HSE06 gives Ba4Ta2O9 [P63/m] a computed energy band gap of 5.6 eV.

HSE06 predicts that FeCo3Si2 [C2/m] (remark: doubtful) has a DOS near E_F (about ±0.2 eV) of 0.095 states/eV per atom, a spin polarization ratio near the Fermi energy of 100 % and a largest single-site spin moment (m_max) of 3.320 μ_B.

PBEsol predicts that Ba2ZrSnO6 [P4/mmm] has a Hill shear modulus of 96.80 GPa, a Young's modulus E in the Hill approximation of 241.1 GPa, an elastic stiffness constant C11 of 302.6 GPa, an elastic stiffness constant C12 of 82.65 GPa and an elastic stiffness constant C13 of 85.40 GPa.

HSE12 predicts that Sb2O2Te [I4/mmm] (remark: doubtful) has a computed lowest direct bandgap of 1.885 eV.

r2SCAN gives Ag2Li2TiS4 [I-42m] (+2% uniaxial strain along [001]) a photon energy at which the absorption coefficient reaches 10 μm⁻¹ of 2.509 eV, a reflectance at 589 nm of 24.11 %, a real part of the complex refractive index at 589 nm of 2.929, an optical extinction coefficient at a wavelength of 589 nm of 0.001, a real part of the complex refractive index at 193 nm of 2.048 and an optical extinction coefficient at a wavelength of 193 nm of 0.968.

r2SCAN gives stannite Cu2CdSnSe4 a formation energy from the elements of -0.5 eV/atom.

HLE17 predicts that CdHfF6 [P4/mmm] (remark: doubtful: the smearing may have much effect on the result) has a reflectance at 589 nm of 2.514 %, a real part of the complex refractive index at 589 nm of 1.377 and an optical extinction coefficient at a wavelength of 589 nm of 0.000.

EAM (force field) gives FePt2Pd [Pmmm] a Hill shear modulus of 66.55 GPa, a Young's modulus E in the Hill approximation of 183.7 GPa, an isotropic Poisson ratio (VRH) of 0.380, a polycrystalline longitudinal sound velocity of 4.551 km/s, a transverse wave speed c_T in a polycrystalline solid of 2.002 km/s and an elastic Debye temperature θ_D of 280.4 K.